First-principles data

formula, symmetry, case, method, remark, result
sinoite (disilicon dinitride oxide), -, "migration of the aluminum interstitial, path: the lowest for long-range travel along one line, charge +3", r²SCAN, not checked against measurements, "lowest eigenvalue of the saddle-point elastic dipole tensor relative to the orientation-averaged ground state (positive for lattice expansion) 1.5 eV; second-largest eigenvalue of the migration dipole tensor P_sad − ⟨Pgs⟩, ground state averaged over its orientations, positive sign for dilation 13.0 eV; ΔP_max, largest principal elastic dipole of the transition state after subtracting the orientation-averaged ground-state dipole (positive for dilatation of the crystal) 21.1 eV"
"titanium-doped tetragonal-phase Hf0.5Zr0.5O2 (P42/nmc), doping level 12.5% of cation sites", -, "polar-phase (001) in-plane lattice, ε∥ = -2%, this phase in its lowest-energy epitaxial orientation, single quasirandom Hf14Zr14Ti4O64 supercell", HSE06 on r2SCAN+rVV10 geometries, "not checked against measurements; the tetragonal cell is distorted, and is tetragonal only on average", calculated energy gap (counting any defect levels) 4.98 eV
ZnSe (F-43m) with N on 3.12% of the Se sites (6.9×10²⁰ cm⁻³), -, "periodic array of neutral dopants, at the undoped r2SCAN lattice, no spin-orbit coupling", LAK on r2SCAN geometries, not checked against measurements, number of valence-band holes per acceptor 1
six-coordinated surface site of GaF3(01-12), -, "reaction Ga* + 3 F* + C2H6(g) → Ga vacancy + GaF2(C2H5)(g) + HF(g) at a top Ga atom (originally bonded to 6 F), periodic surface cell, 2.01 nm² in area", HSE06-D3(BJ)//r2SCAN+rVV10, r2SCAN+rVV10 missed its lab check on which materials etch, net reaction energy per atom removed 4.61 eV
*CO2 → *CO + *O over Ir(100), -, -, rev-vdW-DF2, this method missed its lab check, "intrinsic activation energy of the surface step, from the adsorbed reactant 0.09 eV; transition-state energy referenced to the vapour-phase reactant -0.21 eV"
Fe4 cluster on Ta(110), -, "most stable cluster geometry obtained, surface reaction not included", RPBE, the same calculation in r2SCAN+rVV10 missed its lab check, "−E_form per atom of the adsorbed cluster, relative to isolated adatoms (positive = stable) 0.12 eV; energy required to detach a single atom from the cluster onto the bare surface as an isolated adatom 0.21 eV; E_f/atom, referenced to the bulk metal 0.17 eV; Eb/n relative to isolated gas-phase atoms (positive = bound) 4.10 eV; fragmentation energy into adsorbed clusters of 2 and 2 atoms 0.32 eV"
Ga2O3 in the amorphous phase, -, "O atom (bonded to 3 Ga; 2.89 Å from the defect) at interstitial H (charge -1; as a hydroxyl; nearest metals Ga at 2.4 Å, Ga at 2.4 Å, Ga at 2.9 Å, Ga at 3.3 Å and Ga at 3.4 Å)", HSE06 on r2SCAN geometries, such values missed their lab check; a learned potential made the glass; metals trap two of the electrons; includes a lasting rearrangement of the glass, C_Q (e²qQ/h) of ¹⁷O 4.57 MHz
amorphous In-Ga-Zn oxide (In:Ga:Zn = 1:2:1), -, "Ga atom (bonded to 4 O; to 5 O without the defect; 2.31 Å from the defect) at an O vacancy with one H 2.4 Å away (charge -1; as H on metal; the missing O was bonded to 3 Ga; the metals nearest to the vacant site are Ga at 1.4 Å, Zn at 2.0 Å, Ga at 2.3 Å, Zn at 3.0 Å and Ga at 3.2 Å)", HSE06 on r2SCAN geometries, "such values missed their lab check; a learned potential made the glass; metals trap two of the electrons, and in HSE06 such forms are almost never as stable as charge +1", ⁷¹Ga C_Q -28.9 MHz
amorphous Ga-Zn oxide (Ga:Zn = 1:5), -, "O atom (bonded to 4 Zn; 2.39 Å from the defect) at an O vacancy holding two H (charge 0; as two H on metals; the missing O was bonded to 1 Ga and 3 Zn; nearest metals Ga at 1.6 Å, Zn at 2.1 Å, Zn at 2.2 Å, Zn at 3.0 Å and Zn at 3.5 Å)", r²SCAN, not checked against measurements; a learned potential made the glass; includes a lasting rearrangement of the glass; with the core hole its sign may differ, "initial-state contribution to the O 1s binding energy shift from the average over O atoms in the defect-free film -0.28 eV; O 1s binding energy shift in the initial-state approximation, relative to the same atom without the defect 0.07 eV"
short-circuited TaC(111)/wz-ZnO(0001)/TaC(111) heterostructure with each electrode terminated by its Ta plane, -, "8 cation planes across the film, misfit taken up by straining the rock-salt TaC, single-domain configuration", PBEsol on r2SCAN+rVV10 geometries, "the same calculation in r2SCAN+rVV10 missed its lab check; an interface reacted; sensitive to the k-mesh; carriers spilled into the film in r2SCAN+rVV10, so barriers and fields reflect a pinned band edge, not the interface; includes any change in the interface's bonding", change in electron barrier height on polarisation reversal (pointing away from the electrode minus towards it) -0.72 eV
Al_6/ML-MoSe2 (ML = monolayer), -, most stable 3D or vertical isomer, r2SCAN+rVV10, -, "minimum Al–Al distance within the cluster 2.55 Å; distance to the nearest surface Se atom 2.76 Å; overall charge state of the cluster from Bader charge analysis 1.17 e; Σm_Hirshfeld over the cluster atoms (spin only) 0.0 μ_B; metal–support adhesion energy of the whole cluster, with the free cluster held in its adsorbed shape (positive if bound) 1.84 eV"
w-aluminum nitride, -, "complex formed by aluminum-site zirconium and nitrogen-site oxygen (Zr_Al–O_N), net charge 0, S = 1 spin state, roughly Cs-symmetric", DD-PBE0 on HSE06 geometries, the ground state is unsure, spin population summed over all Al atoms 0.44 electrons; spin population summed over all N atoms 0.38 electrons; spin population summed over all O atoms 0.12 electrons; spin population summed over all Zr atoms 1.05 electrons
TiSi2O6 glass, -, "one Ne atom, at one cell's bottleneck, in a ring of 2 Ti, 4 Si and 6 O atoms, centred 1.91 Å from the nearest atom of the undisturbed glass, closest contact Ne to O 2.45 Å", rev-vdW-DF2 on r2SCAN+rVV10 geometries, not checked against measurements; a learned potential made the glass; counted from a lower form of the glass, Ea for diffusion (highest transition state on the easiest route through the glass vs. the most stable site) 0.64 eV
bare Ru(0001), -, "band of the symmetric Ru-O stretch of OH bonded to three Ru (one mode per cell) at the reacting site after the step H2O → OH* + H* (H2O dissociates at a bond to H), 1.0 nm² cell", GGA-PBEsol, such values missed their lab check in r2SCAN+rVV10; the product may have lower forms, harmonic vibrational wavenumber ν̃ 453 1/cm
MoP, P-6m2, "WC-type structure, in shear on (0001) along [1-100], other stresses relaxed", r²SCAN, -, "min. phonon freq. (17.5% shear strain, small-supercell q-points, excl. Γ acoustic modes, imaginary if < 0) 2.25 THz"
InGaZnO4 in the amorphous phase, -, "Zn atom (neighbours O at 1.93, 1.94 and 1.94 Å; H at 1.66 Å; nearest metal Zn at 2.80 Å; 1.66 Å from the defect) at an O vacancy with one H 2.4 Å away (charge -1; as H on metal; the missing O was bonded to 3 In and 1 Ga; the metals nearest to the vacant site are Ga at 1.4 Å, In at 1.9 Å, In at 2.1 Å, In at 2.5 Å and Ga at 3.4 Å)", LAK ΔSCF on r2SCAN geometries, "not checked against measurements; a learned potential made the glass; it may ionize in a larger cell; metals trap two of the electrons, and in HSE06 such forms are almost never as stable as charge +1; without the cell's charged background, about 0.2 eV higher per unit of positive charge", "Zn 2p chemical shift in binding energy, referenced to the average of all Zn sites in the defect-free film -0.18 eV"
monolayer MoS2, -, "one impact of a neutral 25 eV Xe atom, incident along the normal, aimed at a point 0.1 Å from the highest Mo atom, on a line that passes 1.77 Å from S at the top and 1.80 Å from S at the top, slab at 0 K, at the moment of the greatest force on the projectile", r²SCAN, "not checked against measurements; one trajectory, not a mean", E_pot relative to the resting slab plus the isolated projectile 10.92 eV
AlSb (F-43m) with C on 1.56% of the Sb sites (2.7×10²⁰ cm⁻³), -, "periodic array of neutral dopants, at the undoped r2SCAN+rVV10 lattice, no spin-orbit coupling", TASK on r2SCAN geometries, the same calculation in HSE06 missed its lab check, "plasma effective mass of holes (undoped host, rigid bands, same carrier density) 0.394 m0; bare plasma frequency ωp of the pristine host under rigid-band p-type doping to the same carrier density 0.967 eV"
"Rh(CH2CHCH2)(CH2CHCH)(ads) → Rh(CH2CHCH2)(ads) + CH2CHCH(ads) on RhAl(110) (Al/Rh termination, Al precoverage 11.9 nm⁻²)", -, slab area 1.01 × 10⁻¹⁴ cm² per cell, rev-vdW-DF2, this method missed its lab check on clean surfaces' barriers; DFT didn't follow the whole path, "intrinsic activation energy of the surface step, from the adsorbed reactant 0.30 eV; reverse Ea relative to isolated adsorbed products 1.59 eV"
ordered Mg0.5Zn0.5O, Pmc21, "tantalum at an interstitial site (Ta_i), ordered phase of the alloy, optimal growth conditions for incorporation, Ta chemical potential -3.13 eV relative to its elemental reference", r2SCAN with HSE06 band edges, a lower state may be missing; the host itself is unstable; the chemical potentials are unsure; an unsure finite-size correction; not checked against measurements, "formation energy (charge +3, Fermi level at VBM) -1.71 eV; formation energy (charge +2, Fermi level at VBM) 2.01 eV"
diamond-cubic Ge, Fd-3m, "Ta on Ge's site, charge +1, Ta relaxed off the site, like an interstitial beside a vacancy", GGA-PBEsol, "from a small supercell, whose images affect the defect strongly", shortest Ta–Ge distance among the neighbors of Ta and of its initial site 2.55 Å; Ta–Ge distance for the 2nd to 4th nearest Ge atoms among the neighbors of Ta and of its initial site 2.63 Å; interatomic distance between Ta and the 5th through 6th closest of the germanium atoms adjacent to it or to its unrelaxed position 2.63 Å; interatomic distance between Ta and the 7th through 8th closest of the germanium atoms adjacent to it or to its unrelaxed position 2.98 Å; Ta–Ge distance (9th nearest Ge among the neighbors of Ta and of its original site) 3.00 Å; Ta–Ge distance (10th nearest Ge among the neighbors of Ta and of its original site) 4.45 Å
the reaction NH3* + Br* → NH2* + HBr* on Mo/Si-terminated tetragonal MoSi2(110), -, -, r2SCAN+rVV10//rev-vdW-DF2, the same calculation in rev-vdW-DF2 missed its lab check, E_act vs. separately adsorbed reactants 1.68 eV
monoclinic zirconia, -, "complex formed by an oxygen vacancy and zirconium-site titanium (V_O–Ti_Zr), charge 0, spin 1, on the O site with 3 Zr at a mean 2.09 Å, about C1 symmetry, nucleus: Zr with 6 O at 2.03 to 2.26 Å, 3.39 Å from the atom with the most spin", r2SCAN on HSE06 geometries, hardly checked against measurements for such a metal; the isotropic part is numerically unsure by about 3 MHz; the isotropic part lacks core polarization; in a test radical the isotropic part was over 25% off the all-electron value, isotropic ⁹¹Zr HFCC -10.2 MHz
reaction Co(tmeda)Cl2* → Co(tmeda)Cl* + Cl* on Co/Si-terminated CoSi(100) precovered with 2.6 N(CH3)2 per nm², -, "1.56 nm² cell, tmeda: tetramethylethylenediamine", harmonic transition-state theory on rev-vdW-DF2, "this method missed its lab check on clean surfaces' barriers; an adsorbed state may be short-lived; no saddle was found on the path; may be too fast, as any rise to the separated fragments isn't counted", "200 °C forward rate constant, log10(k/s⁻¹) 13.0; 300 °C forward rate constant, log10(k/s⁻¹) 13.1; 400 °C forward rate constant, log10(k/s⁻¹) 13.1"